Computed values

1. a Ga vacancy near the interface of pseudomorphic Al0.5Ga0.5N on GaN(0001), 6.2 Å into the GaN from interface 1, the Ga face, (0001), of GaN against Al0.5Ga0.5N, at a site bonded to 4 N: HISS (remark: one site in one model; the defect moves or rebonds away from this site; a broken-symmetry spin state; the same calculation in HSE06 missed its lab check) U_eff (q = +2) -1.04 eV, U_eff (q = +1) 0.91 eV
2. an As vacancy near the interface of Al2O3 on As-terminated In0.5Ga0.5As(001), 1.1 Å into the In0.5Ga0.5As from interface 1, the upper As-terminated (001) face of In0.5Ga0.5As against Al2O3, at a site bonded to 1 Al + 1 Ga + 1 In: r2SCAN (remark: one site in one model; not converged with the cell's size; a charge may be bound only by the small cell; the same calculation in HSE06 missed its lab check) U_eff (q = +1) 1.06 eV, U_eff (q = 0) 0.09 eV
3. nitrogen incorporated in place of oxygen in an amorphous oxide of In, Ga and Zn in the atomic ratio 4:1:1, 3-fold O site, pre-defect bonds to In of 2.04/2.09/2.12 Å: HSE06 (remark: a learned potential made the glass; not checked against measurements, and a related check on crystals missed; a single hole may be bound too weakly; one site in one model) effective correlation energy U 0.13 eV
4. H_i close to the Si(111)–Si3N4 boundary, depth of 3.1 Å in amorphous Si3N4 from interface 2, 2 Si neighbor(s) in charge state +1, 1 Si neighbor(s) in charge state -1: HISS (remark: one site in one model; includes a wider rearrangement of the stack; the H stays a proton, with its electrons on the stack's own atoms; not converged with the cell's size; its depth differs with its charge; the same calculation in HSE06 missed its lab check) U_eff (q = 0) -1.05 eV